DFT (PBEsol) run on platinum (space group Fm-3m), unsupported Ø 0.74 nm nanowire with [110] axial orientation, made, 8 atoms per unit cell finished: broken-bond fraction of the ideal bulk-truncated structure (bulk bonds ≤ 3.32 Å) = 33 %, share of atoms with fewer nearest neighbours than in the bulk (ideal cut) = 88 %